First-principles data

We ran DFT-r2SCAN on Ir7Mo [Fm-3m, #225] and found that its magnetic moment is 0.00 μB/atom.